Computed values

At the transition-state theory on rev-vdW-DF2//r²SCAN+rVV10 level, the reaction O-SiH2(NHtBu)* + H2O → O-SiH2(OH)* + tBuNH2 (co-reactant's ligand exchange; following O-H* + SiH2(NHtBu)2 → O-SiH2(NHtBu)* + tBuNH2; the grafted Si is bonded to one O of the surface) on amorphous InGaZnO4 with 6.9 OH per nm² (1.16 nm² cell) (remark: r2SCAN+rVV10 missed its lab check on barriers; one patch of a glass that a learned potential made) shows a base-10 logarithm of the per-site rate (s⁻¹, per free site) of barrier crossing from the gas at 1 Torr and 100 °C of 3.5, a base-10 logarithm of the per-site rate (s⁻¹, per free site) of barrier crossing from the gas at 1 Torr and 200 °C of 3.0, a base-10 logarithm of the per-site rate (s⁻¹, per free site) of barrier crossing from the gas at 1 Torr and 300 °C of 2.7, a base-10 logarithm of the per-site rate (s⁻¹, per free site) of barrier crossing from the gas at 1 Torr and 400 °C of 2.5, a log₁₀ of the first-order rate constant for reaction from the adsorbed state, in s⁻¹, at 100 °C of 7.5 and a log₁₀ of the first-order rate constant for reaction from the adsorbed state, in s⁻¹, at 200 °C of 8.5.
According to RPBE, a single Ir adatom on Mo(211) (remark: the same calculation in r2SCAN+rVV10 missed its lab check on barriers) has a ΔE_hop, easy direction of 0.524 eV, an adatom migration barrier for hopping in the second most favourable direction of 1.395 eV and an E_exch, barrier for swapping with a top-layer atom of 1.254 eV.
At the HSE06 + Boltzmann transport with a constant relaxation time level, TaRuB (Pmma) (r2SCAN structure, axes b < c < a) (remark: the same calculation in r2SCAN missed its lab check on Hall coefficients for a constant mean free path; a component's sign depends on the scattering that is assumed; so anisotropic that a polycrystal's value can lie far from the mean) shows a weak-field ordinary Hall coefficient at 295 K with the magnetic field along the a axis of -0.125 ×10⁻¹⁰ m³/C, a low-field ordinary Hall constant at 295 K for a field applied along the b direction (positive if hole-like) of -8.70 ×10⁻¹⁰ m³/C, an ordinary weak-field Hall coefficient at 295 K with the field along the c axis (negative for electron-like carriers) of -1.39 ×10⁻¹⁰ m³/C and a direction-averaged ordinary low-field Hall coefficient RH at 295 K (negative for electrons) of -3.40 ×10⁻¹⁰ m³/C.
At the ωB97M-V/SMD//B3LYP-D4 level, HF + SiF2(NH2)(NHSiH3) → SiH3(NH2) + SiF3(NH2) (in water) (1 M in pure H2O, no dissociation, no explicit solvent waters) (remark: checked against only a few measurements; the continuum hydrates HF too weakly) shows a ΔG at 25 °C of -58.0 kJ mol⁻¹ and a ΔE_rxn (electronic) of -50.5 kJ mol⁻¹.
At the r²SCAN + T-matrix and Boltzmann transport level, B on Ge's site in zinc-blende GeSi (F-43m) (ordered model, charge -1, no free-carrier scattering, 1e20 defects/cm³) (remark: this method missed its lab check on dopants that give free carriers; the real, disordered material conducts heat much less well) shows a thermal conductivity (lattice part, 200 K) of 108 W m-1 K-1, a thermal conductivity (lattice part, 400 K) of 60.6 W m-1 K-1 and a thermal conductivity (lattice part, 600 K) of 43.1 W m-1 K-1.
According to r²SCAN+rVV10, the reaction S-S + HF → S-F + H-S of one molecule with one S-S bond in GeS2 in the amorphous state (at one 2.05 Å bond picked for a low transition state and as typical, with the attacked S bonded to 1 S and 1 Ge, and the leaving S to 1 S and 1 Ge at an angle of 100° to the bond) (remark: this method missed its lab check on reaction energies; a learned potential made the glass) has a change in Gibbs free energy on reaction at 1 bar per gaseous species and 25 °C of 1.62 eV, a change in Gibbs free energy on reaction at 1 bar per gaseous species and 400 °C of 2.13 eV and a change in Gibbs free energy on reaction at 1 bar per gaseous species and 900 °C of 2.77 eV.
According to DFT (r2SCAN), Hf-site Si paired with N at an interstitial site (Si_Hf–N_i) in monoclinic hafnium dioxide (charge -1, at a 4-fold site of O, C1 symmetry, local vibrational mode: the 2nd highest of 4) (remark: its lab check passed, but had no case like this) has a harmonic frequency ω of 912 1/cm, a harmonic frequency with the defect's ²⁸Si replaced by ³⁰Si of 904 1/cm and a ¹⁸O-labelled mode wavenumber in the harmonic approximation (label replacing one ¹⁶O at 1.65 Å from the Si of the defect) of 905 1/cm.
At the CCSD(T)//ωB97X-D3(BJ) level, dissociative ionization of gas-phase HfCl2(NH3) by electron impact to give HfCl(NH3)⁺ + Cl + 2e⁻ (remark: not checked against measurements) shows a reaction threshold energy from thermochemistry at 0 K of 10.78 eV.